{"compound": "triclinic C₂₀H₁₀O₄", "space_group": "P1̄, No. 2", "method": "r2SCAN+rVV10", "nearest neighbours (C–H) [Å]": 1.08, "nearest neighbours (C–O) [Å]": 1.22, "nearest neighbours (C–C) [Å]": 1.36}
{"compound": "triclinic C₁₆H₂₀Cl₂CuN₄O₁₀", "space_group": "P1̄, No. 2", "method": "r2SCAN+rVV10", "nearest neighbours (N–H) [Å]": 1.02, "nearest neighbours (H–C) [Å]": 1.08, "nearest neighbours (C–O) [Å]": 1.26, "nearest neighbours (N–C) [Å]": 1.33, "nearest neighbours (O–Cl) [Å]": 1.44, "nearest neighbours (Cu–O) [Å]": 1.96}
{"compound": "Sb3SeI4Cl3", "space_group": "P3m1", "method": "r2SCAN+rVV10", "nearest neighbours (Sb–Cl) [Å]": 2.69, "nearest neighbours (Sb–Se) [Å]": 2.76, "nearest neighbours (Sb–I) [Å]": 3.03}
{"compound": "Ba2Cu3O5", "space_group": "Immm", "method": "r²SCAN", "nearest neighbours (Cu–O) [Å]": 1.89, "nearest neighbours (Ba–O) [Å]": 2.74}
{"compound": "CaCo2Si3", "space_group": "Cmcm", "method": "r²SCAN", "nearest neighbours (Co–Si) [Å]": 2.26, "nearest neighbours (Ca–Si) [Å]": 2.99}
{"compound": "triclinic C₈H₆Br₄", "space_group": "P1̄, No. 2", "method": "r2SCAN+rVV10", "nearest neighbours (C–H) [Å]": 1.08, "nearest neighbours (C–C) [Å]": 1.38, "nearest neighbours (C–Br) [Å]": 1.97}
{"compound": "tetragonal Na₃O(NO₂)", "space_group": "I4cm, No. 108", "method": "r²SCAN", "nearest neighbours (N–O) [Å]": 1.26, "nearest neighbours (Na–O) [Å]": 2.25}
{"compound": "rhombohedral bismuth copper oxide BiCuO₂", "space_group": "R3̄m, No. 166", "method": "r²SCAN", "nearest neighbours (Cu–O) [Å]": 1.80, "nearest neighbours (Bi–O) [Å]": 2.40}
{"compound": "tetragonal U-Ni-Sn compound U₂Ni₂Sn", "space_group": "P4/mbm, No. 127", "method": "r²SCAN", "nearest neighbours (Ni–Ni) [Å]": 2.58, "nearest neighbours (U–Ni) [Å]": 2.77, "nearest neighbours (Ni–Sn) [Å]": 2.92}
{"compound": "monoclinic Sc-Cu-Ag compound Sc₈CuAg₂", "space_group": "C2/m, No. 12", "method": "r²SCAN", "nearest neighbours (Sc–Cu) [Å]": 2.69, "nearest neighbours (Sc–Ag) [Å]": 2.70}
{"compound": "YAgGa2Al", "space_group": "I-4m2", "method": "r²SCAN", "nearest neighbours (Ga–Ga) [Å]": 2.40, "nearest neighbours (Ag–Ga) [Å]": 2.60, "nearest neighbours (Ga–Al) [Å]": 2.60, "nearest neighbours (Y–Ga) [Å]": 3.16}
{"compound": "monoclinic Ba-Mg-Ga compound BaMg₃Ga₂", "space_group": "C2/m, No. 12", "method": "r²SCAN", "nearest neighbours (Ga–Ga) [Å]": 2.50, "nearest neighbours (Mg–Ga) [Å]": 2.78, "nearest neighbours (Ba–Ga) [Å]": 3.51}